Computed values

## AgYCaTe2Se (Cmcm), at T = 300 K
r2SCAN+rVV10 results
cubic force at classical thermal amplitudes (% of harmonic): 22
percent 4-phonon contribution to τ⁻¹ of heat-carrying phonons: 11
Wigner coherence term as a percentage of total κ_L: 14

## molybdenum dioxydifluoride (Cmcm), at T = 300 K
r2SCAN+rVV10 results
cubic force at classical thermal amplitudes (% of harmonic): 14
percent 4-phonon contribution to τ⁻¹ of heat-carrying phonons: 19
Wigner coherence term as a percentage of total κ_L: 5

## ordered Sr0.2Ca0.8Te (I4/mmm), at T = 300 K
r2SCAN+rVV10 results
cubic force at classical thermal amplitudes (% of harmonic): 20
percent 4-phonon contribution to τ⁻¹ of heat-carrying phonons: 11
Wigner coherence term as a percentage of total κ_L: 2

## Ba2MgAsP (Cmc21), at 600 K
r2SCAN+rVV10 results
cubic force at classical thermal amplitudes (% of harmonic): 26
percent 4-phonon contribution to τ⁻¹ of heat-carrying phonons: 9
Wigner coherence term as a percentage of total κ_L: 10